First-principles data

monoclinic zirconia (P2_1/c), interstitial Zr (Zr_i), charge +1, spin 1/2, about C1 symmetry, nucleus: Zr with 7 O at 2.13 to 2.44 Å and 2 Zr at 2.57 to 2.76 Å, part of the defect and with the most spin
functional: HSE
remark: hardly checked against measurements for such a metal; much of the isotropic part may be the PAW potential's error; the isotropic part is numerically unsure by about 3 MHz; the orbital term is left out, and may be large; the isotropic part lacks core polarization
isotropic ⁹¹Zr hyperfine coupling a: -36.9 MHz